r²SCAN+rVV10 run on Cr(CO)6 on am-SiO2 with a surface OH concentration of 4.1×10¹⁴ cm⁻², non-dissociative adsorption, θ = 0.69 nm⁻² (remark: one small patch, and a learned potential made the glass; the surface is metastable, as it has a lower form) finished: shortest donor-H-to-acceptor distance in O-H···O hydrogen bonds from the surface = 1.88 Å, largest Cr-C bond length change upon adsorption = -0.034 Å, largest C-O bond length change upon adsorption = 0.011 Å